Computed values

| formula | space group | case | method | remark | formation energy [eV/atom] |
|---|---|---|---|---|---|
| TaSn₂ | P6₄22, No. 181 | - | r2SCAN+SOC | - | 0.13 |
| Pt₃S₂Se₄ | - | ultrathin sheet | AM05 | doubtful: it includes the strain energy of another functional's geometry | -0.31 |
| MoNi₂ | I4/mmm, No. 139 | - | r2SCAN meta-GGA | - | 0.03 |
| Pb₂Zr₃O₈ | C2/m, No. 12 | - | HSE06 hybrid DFT | - | -2.74 |
| Ba₂In₂O₅ (barium indate) | C2/m, No. 12 | - | HSE06 hybrid DFT | - | -2.10 |
| ZrCoSi₃ | Cmmm, No. 65 | - | DFT-LDA | doubtful: it includes the strain energy of another functional's geometry | -0.76 |
| YPt₂Sn | P6₃/mmc, No. 194 | - | DFT (PBEsol) | - | -1.02 |
| FeIr₄Rh₃ | C2/m, No. 12 | - | PET-OMat-S (machine-learned potential) | - | -0.03 |
| Cr₂Hf₂C₃ | C2/m, No. 12 | - | HSE06 hybrid DFT | doubtful: it includes the strain energy of another functional's geometry | -0.30 |
| FeCoSi | P-62m | - | HSE06 hybrid DFT | doubtful: it includes the strain energy of another functional's geometry | -0.23 |
| Y₄IrIn | F4̄3m, No. 216 | - | r2SCAN meta-GGA | - | -0.68 |
| ordered MgS₀.₂Se₀.₈ | I4̄, No. 82 | - | DFT-LDA | - | -1.32 |
| ordered GeTe₀.₂₅Se₀.₇₅ | R3̄m, No. 166 | - | PET-OMAD-S (machine-learned potential) | doubtful: it includes the strain energy of another functional's geometry | -0.18 |
| Ba₄Cd₄P₄Br₃Cl | R3m, No. 160 | - | r2SCAN+D3(BJ) | doubtful: it includes the strain energy of another functional's geometry | -1.31 |
| Ga5P2As2Sb | C2 | - | HSE06 hybrid DFT | doubtful: it includes the strain energy of another functional's geometry | -0.42 |
| GeSeS | Pc, No. 7 | - | r2SCAN+D3(BJ) | - | -0.37 |
| La3IrNi2Zn3 | P-62m | - | HSE06 hybrid DFT | doubtful: it includes the strain energy of another functional's geometry | -0.45 |
| KNa₂AsO₄ | I4̄2m, No. 121 | - | r2SCAN meta-GGA | - | -1.92 |
| In6N3PAs2 | P31m | - | DFT-LDA | doubtful: it includes the strain energy of another functional's geometry | 0.02 |
| Cs₃Te₂Se₂ | P1̄, No. 2 | - | vdW-DF3-opt1 | doubtful: it includes the strain energy of another functional's geometry | -0.83 |
| HfGeO4 | P4/nbm | - | HSE06 hybrid DFT | - | -2.64 |
| MoSn₂O₆ | P4₂/mnm, No. 136 | - | DFT (PBEsol) | doubtful | -1.73 |
| BeZnS₂ | Pna2₁, No. 33 | - | r2SCAN+D3(BJ) | - | -1.14 |
| CoAuAgSn₂ | P3m1, No. 156 | - | r2SCAN meta-GGA | - | 0.16 |